We ran PBE0 on ordered CuGa0.5Al0.5O2 (P-3m1) (under uniaxial strain of +1% in the [11-20] direction) and found that its calculated min. direct gap is 4.640 eV.
When GeSi5 (C2/m) (under uniaxial strain of -3% in the [010] direction) is calculated with r2SCAN0, the calculated min. direct gap is 1.750 eV.
When a sheet of Ge2S3Se (on the lattice of Sn2S3Se) is calculated with PBEsol, the calculated min. direct gap is 0.688 eV.
When Cs2PbCdCl6 (P4/mmm) (-0.5% isotropic strain within the (001) plane) is calculated with HSE06@PBE, the calculated min. direct gap is 2.989 eV.